formula & symmetry & case & observed & functional & remark & result \\
\hline
TiHf₂CN₂ & Imm2, No. 44 & lattice parameters set to Hf₂ZrCN₂ values & - & PBE & - & density of states within about 0.2 eV of the Fermi level 0.351 states/eV per atom; Drude plasma energy (mean over directions) 5.652 eV; resistivity times mean free path, ρλ (mean over directions) 10.46 10⁻¹⁶ Ω m² \\
SnZnCd & P6̄m2, No. 187 & at 8 gigapascals & - & PBE & - & density of states within about 0.2 eV of the Fermi level 0.409 states/eV per atom \\
WS & P6̄m2, No. 187 & lattice parameters set to NbS values & - & r2SCAN & - & density of states within about 0.2 eV of the Fermi level 0.847 states/eV per atom; mean Fermi velocity 5.434 10⁵ m/s \\
MnFeNi6 & P4/mmm & on the lattice of MnFePd6 & - & LDA & - & density of states within about 0.2 eV of the Fermi level 0.972 states/eV per atom; spin polarisation near the Fermi level -56.24 %; largest spin moment on one atom 3.595 μB \\
Nb₄AsP₃ & C2, No. 5 & - & - & PBEsol & - & density of states within about 0.2 eV of the Fermi level 0.116 states/eV per atom \\
MnRu6Al & P4/mmm & - & - & PBE & - & density of states within about 0.2 eV of the Fermi level 1.154 states/eV per atom; spin polarisation near the Fermi level 7.21 %; largest spin moment on one atom 2.127 μB \\
Ru₆MoW & P6̄m2, No. 187 & ε = -2.25% along [11̄00], all other strain components zero & - & PBE & - & density of states within about 0.2 eV of the Fermi level 1.015 states/eV per atom; energy relative to the unstrained cell 13.00 meV/atom; uniaxial stress, positive in tension -12.85 GPa \\
Ni₃Pd₃FeMn & Pmm2, No. 25 & - & - & LAK & - & density of states within about 0.2 eV of the Fermi level 0.436 states/eV per atom; spin polarisation near the Fermi level -45.12 %; largest spin moment on one atom 3.897 μB \\
Pt3Fe2Ni5 & P4/mmm & on the lattice of Mn3Fe2Ni5 & - & PBEsol & - & density of states within about 0.2 eV of the Fermi level 1.146 states/eV per atom; spin polarisation near the Fermi level -20.27 %; largest spin moment on one atom 2.770 μB \\
NbTaN₂ & C2/m, No. 12 & [001]–[010] shear strain: +4.5% & - & PBE & - & density of states within about 0.2 eV of the Fermi level 0.362 states/eV per atom; energy relative to the unstrained cell 10.64 meV/atom; shear stress 6.893 GPa \\
CoFe₄ & Fmmm, No. 69 & uniaxial strain ε = +1% along [010] & - & PBE & - & density of states within about 0.2 eV of the Fermi level 0.809 states/eV per atom; spin polarisation near the Fermi level 1.01 %; largest spin moment on one atom 2.509 μB; energy relative to the unstrained cell 0.733 meV/atom; uniaxial stress, positive in tension 2.224 GPa \\
Co2PtNi & P4/mmm & - & - & RPBE & - & density of states within about 0.2 eV of the Fermi level 1.102 states/eV per atom; mean Fermi velocity 3.132 10⁵ m/s; spin polarisation near the Fermi level -70.06 %; shear modulus (Hill average) 97.62 GPa; Young's modulus (Hill average) 251.2 GPa; elastic constant C11 272.4 GPa \\
SnVS₄ & Cmmm, No. 65 & at 3 gigapascals & - & PBE & - & density of states within about 0.2 eV of the Fermi level 0.336 states/eV per atom; spin polarisation near the Fermi level 65.09 %; largest spin moment on one atom 1.078 μB \\
CrMoSr₂O₆ & P4/mmm, No. 123 & - & - & PBE & not the ground state; doubtful & density of states within about 0.2 eV of the Fermi level 0.316 states/eV per atom; spin polarisation near the Fermi level 22.22 %; largest spin moment on one atom 2.527 μB \\
Ru₃PtGeSi₃ & Pm, No. 6 & - & - & r2SCAN+rVV10 & - & density of states within about 0.2 eV of the Fermi level 0.433 states/eV per atom \\
CoRu & Pm3̄m, No. 221 & - & - & vdW-DF-cx & - & density of states within about 0.2 eV of the Fermi level 1.780 states/eV per atom; mean Fermi velocity 3.073 10⁵ m/s; spin polarisation near the Fermi level -52.17 %; largest spin moment on one atom 1.284 μB \\
AlNi₂ & P3̄m1, No. 164 & +1% equibiaxial strain in (112̄0) & - & LDA & - & density of states within about 0.2 eV of the Fermi level 0.518 states/eV per atom; energy relative to the unstrained cell 2.477 meV/atom; mean in-plane stress, positive in tension 3.626 GPa \\
Sn₄SiC₃ & Pmm2, No. 25 & - & - & r2SCAN & doubtful & density of states within about 0.2 eV of the Fermi level 0.321 states/eV per atom \\
ReMoS₂Se₂ & P6̄m2, No. 187 & uniaxial strain ε = -0.5% along [11̄00] & - & optB88-vdW & - & density of states within about 0.2 eV of the Fermi level 0.377 states/eV per atom \\
TiYO₃ & Pm3̄m, No. 221 & lattice parameters set to YAlO₃ values & - & PBE & - & density of states within about 0.2 eV of the Fermi level 0.315 states/eV per atom \\
NiPd & C2/m, No. 12 & - & - & optB88-vdW & - & density of states within about 0.2 eV of the Fermi level 1.523 states/eV per atom; spin polarisation near the Fermi level -70.40 %; largest spin moment on one atom 0.755 μB \\
TiAl & P2/m & +4.5% shear strain between [001] and [010] & - & r2SCAN & - & density of states within about 0.2 eV of the Fermi level 0.648 states/eV per atom \\
face-centered cubic Pt & - & - & shear modulus 64 GPa (approximate, sample dependent), Young's modulus 168 GPa (293 K), C11 347 GPa (cubic, single crystal, 298 K), C12 251 GPa (cubic, single crystal, 298 K) & r2SCAN & - & density of states within about 0.2 eV of the Fermi level 1.773 states/eV per atom; mean Fermi velocity 4.275 10⁵ m/s; shear modulus (Hill average) 52.81 GPa; Young's modulus (Hill average) 148.6 GPa; elastic constant C11 319.2 GPa; elastic constant C12 237.9 GPa \\
SiGe & R3̄m, No. 166 & lattice parameters set to SiSn values & - & LDA & doubtful & density of states within about 0.2 eV of the Fermi level 0.070 states/eV per atom \\
NbWS2Se2 & - & sheet, -1.5% biaxial strain in its plane & - & r2SCAN+rVV10 & - & density of states within about 0.2 eV of the Fermi level 0.520 states/eV per atom \\
Sn₂PdLi & Fm3̄m, No. 225 & lattice parameters set to LiPdGa₂ values & - & LDA & - & density of states within about 0.2 eV of the Fermi level 0.351 states/eV per atom; mean Fermi velocity 7.589 10⁵ m/s \\
SnCuAu & I4/mmm, No. 139 & - & - & PBE & - & density of states within about 0.2 eV of the Fermi level 0.310 states/eV per atom \\
FeSbTe₄ & P2/m, No. 10 & [010]–[001] shear strain: +1.8% & - & PBE & - & density of states within about 0.2 eV of the Fermi level 0.565 states/eV per atom \\
Cr₂Ti₄CN & P3̄m1, No. 164 & - & - & r2SCAN & - & density of states within about 0.2 eV of the Fermi level 0.484 states/eV per atom; spin polarisation near the Fermi level 8.56 %; largest spin moment on one atom 2.700 μB \\
Ge5Si2C3 & R3m & +2.4% shear strain between [0001] and [11-20] & - & r2SCAN & - & density of states within about 0.2 eV of the Fermi level 0.162 states/eV per atom \\
Mg3Cd & Pm-3m & on the lattice of Mg3Tm & - & PBE+U & - & density of states within about 0.2 eV of the Fermi level 0.524 states/eV per atom; mean Fermi velocity 10.60 10⁵ m/s; shear modulus (Hill average) 7.02 GPa; Young's modulus (Hill average) 18.09 GPa; elastic constant C11 24.03 GPa; elastic constant C12 9.30 GPa \\
MoAl₂ & Fmmm, No. 69 & - & - & PBEsol & - & density of states within about 0.2 eV of the Fermi level 0.571 states/eV per atom; mean Fermi velocity 6.256 10⁵ m/s; Drude plasma energy (mean over directions) 6.581 eV; resistivity times mean free path, ρλ (mean over directions) 7.829 10⁻¹⁶ Ω m² \\